Computed values

According to r²SCAN's harmonic phonons, and in part a learned potential's expansion of a structure that it relaxed and DFT didn't, MgZn2S3 (Cmc21) has a zero-point renormalization of the band gap (r2SCAN phonons) of -171 meV, a zero-point plus thermal band-gap renormalisation at 300 K (r²SCAN phonons) of -298 meV and a slope of E_g(T) near 300 K with phonons from r2SCAN of -0.661 meV/K.

At the r²SCAN's harmonic phonons, and in part a learned potential's expansion of a structure that it relaxed and DFT didn't level, chalcopyrite ZnSnP2 (I-42d) shows a zero-point renormalization of the band gap (r2SCAN phonons) of -75 meV, a zero-point plus thermal band-gap renormalisation at 300 K (r²SCAN phonons) of -148 meV and a slope of E_g(T) near 300 K with phonons from r2SCAN of -0.375 meV/K.